When the reaction Ru(acac)3* → Ru(CH3C(O)CHC(CH2)O)(acac)2* + H* on Ru(10-15) precovered with 4.1 CH3 per nm² (1.69 nm² cell, acac: acetylacetonate) is calculated with rev-vdW-DF2, the C-H distance in the transition state (breaking bond) is 1.46 Å, the magnitude of the transition state's imaginary frequency (rigid slab) is 789 cm-1, the net Bader charge on the adsorbate in the transition state is -1.54 e and the zero-point correction to the forward barrier is -0.17 eV.
We ran HSE06 on r2SCAN geometries on an O atom (bonded to 2 Ga and 1 Zn; 3.09 Å from the defect) at an O vacancy (charge +2; the missing O was bonded to 1 In and 2 Zn; nearest metals Zn at 2.0 Å, In at 2.0 Å, Zn at 2.1 Å, Ga at 3.5 Å and In at 3.7 Å) in amorphous oxide with a metal composition of In:Ga:Zn = 1:2:1 (remark: such values missed their lab check; a learned potential made the glass; includes a lasting rearrangement of the glass) and found that its quadrupole coupling C_Q of ¹⁷O is 6.40 MHz.
We ran r2SCAN on r2SCAN+rVV10 geometries on a C atom (bonded to O and Co, and to O of the surface) of intact adsorbed dicobalt hexacarbonyl tert-butylacetylene on clean α-Al2O3(0001) surface (at a coverage of 0.73/nm²) (remark: a bond of the surface opens) and found that its Bader charge of C (ground state) is 1.34 e.
When a defect pair of a Ge atom occupying an Al lattice site and a Si atom occupying an Al lattice site (Ge(Al)–Si(Al)) in AlN (charge -1, spin 1/2, about Cs symmetry, nucleus: Al with 4 N at 1.83 to 1.95 Å, 3.24 Å from the atom with the most spin, mean of 2 alike) is calculated with HSE (remark: this charge is never the stable one; the isotropic part lacks core polarization), the principal ²⁷Al hyperfine value (smallest in size) is 7.88 MHz, the principal ²⁷Al hyperfine value (middle in size) is 8.28 MHz and the principal ²⁷Al hyperfine value (largest in size) is 10.1 MHz.
When a freestanding (-111)-oriented monoclinic HfO2 (P21/c) thin film with a thickness of 6 cation layers (bare, doped with 2 N for O and 1 O vacancy per 44 Å² cell, dopants in the second cation layer) is calculated with one-shot HSE06 on r2SCAN+rVV10 orbitals and geometries (remark: not checked against measurements; includes a move of the O vacancy to the surface; the k-mesh can miss a band edge), the ionisation energy (face near the dopants) is 6.97 eV, the electron affinity (face near the dopants) is 1.71 eV, the electron affinity (far face) is 2.26 eV and the theoretical band gap (counting any surface states) is 5.26 eV.
We ran PBEsol on HSE06 geometries on a Si dangling bond (backed by two Si and one O) with P in place of the Si (charge 0; 0.3 Å into the Si from the Si/SiO2 interface at the channel's lower face; nearest its centre are P at 0.0 Å, O at 1.7 Å and Si at 2.3 Å) in a stack of lanthanum-doped HfO2/SiO2 on (001) silicon (remark: atoms' shifts narrowly missed their lab check; one small model of the interface) and found that its initial-state O 1s binding-energy shift caused by the defect (one atom 4.1 Å from the defect's centre) is 0.00 eV, its initial-state O 1s binding-energy shift caused by the defect (mean over 2 atoms 4.2 Å from the defect's centre) is 0.00 eV, its initial-state Si 2p binding-energy shift caused by the defect (one atom 4.2 Å from the defect's centre) is 0.03 eV and its initial-state O 1s binding-energy shift caused by the defect (mean over 2 atoms 4.3 Å from the defect's centre) is 0.00 eV.
When the gas-phase ion-pair formation e⁻ + BCl3(PMe3) → BCl2(PMe3)⁺ + Cl⁻ + e⁻ is calculated with CCSD(T)//ωB97X-D3(BJ) (remark: not checked against measurements), the thermochemical threshold energy at 0 K is 6.50 eV.
We ran r2SCAN on HSE06 geometries on a Mo atom occupying a Ga lattice site (Mo(Ga)) in monoclinic Ga2O3 (charge 0, spin 3/2, on the Ga site with 6 O at a mean 2.00 Å, about Cs symmetry, nucleus: Ga with 4 O at 1.82 to 1.86 Å, 3.37 Å from the atom with the most spin, mean of 2 alike) (remark: the isotropic part lacks core polarization; in a test radical the isotropic part was over 25% off the all-electron value) and found that its isotropic ⁶⁹Ga hyperfine coupling a is 26.0 MHz and its axial ⁶⁹Ga hyperfine coupling b (A∥ = a + 2b) is 0.91 MHz.